| crystal | space group | case | theory | result |
|---|---|---|---|---|
| C₁₄H₁₆Cu₂N₈S₄ | P1̄ | 2 GPa | LDA | net moment 0.05 μB/atom |
| Co3 Ni1 | I4/mmm | 2 GPa | PBEsol | volume 10.3 Å³/atom |
| Mg2Ga2S5 | P-3m1 | -2% biaxial strain in the (0001) plane | HSE06+D3 | volume 19.4 Å³/atom |
| Cr1 Cu2 Ge1 Se4 | I4̄2m | - | PBEsol | density of states within about 0.2 eV of the Fermi level 0.478 states/eV per atom; spin polarisation near the Fermi level 70.09 %; largest spin moment on one atom 3.208 μB |
| C₁₀H₄Bi₂S₂ | P2₁/c | under biaxial strain of +2% in the (001) plane, other dimensions fixed | rVV10 | density of states within about 0.4 eV of the Fermi level 0.115 states/eV per atom; energy relative to the unstrained cell 2.307 meV/atom; mean in-plane stress, positive in tension 1.224 GPa |
| Cu1 Na1 P1 Rb1 | P2₁/m | - | mBJ | hole mass (harmonic mean over directions) 0.807 m_e |
| RuAuCd2In2 | P4/mmm | - | HSE06 | volume 22.5 Å³/atom |
| Bi2 Ca1 O6 | P3̄1m | biaxial ε∥ = -1%, (101̄0) plane | PBEsol | mean electron mass 0.33 m_e |
| B2 Co1 Mn1 | Pmc2₁ | 2 GPa | LDA | density of states within about 0.2 eV of the Fermi level 0.935 states/eV per atom; spin polarisation near the Fermi level 1.43 %; largest spin moment on one atom 0.966 μB |
| Co3 Si1 | Cmcm | - | PET-OMat-S (machine-learned potential) | energy relative to the P63/mmc structure -60.85 meV/atom |
| Cs1 Mg1 Pb1 Rb1 | Ama2 | - | PBEsol | density of states within about 0.2 eV of the Fermi level 0.449 states/eV per atom |
| Bi1 Br1 Ca4 Te2 | P2 | - | PBEsol | calculated band gap 0.82 eV |
| Ca1 Ga6 Hg1 | P4/mmm | 5 GPa | r2SCAN | density of states within about 0.2 eV of the Fermi level 0.237 states/eV per atom |
| AuCd4 | I4/m | - | BEEF-vdW | density of states within about 0.2 eV of the Fermi level 0.391 states/eV per atom |
| Ba3 O6 Os1 Sb2 | P3̄m1 | - | HSE06 | calculated band gap 0.00 eV |
| Hf2Pt2GaBi | P-4m2 | - | r2SCAN | elastic constant C13 114.2 GPa; elastic constant C33 216.5 GPa; elastic constant C44 68.70 GPa; Poisson's ratio (Hill average) 0.317; longitudinal speed of sound in a polycrystal 4.108 km/s; transverse speed of sound in a polycrystal 2.126 km/s |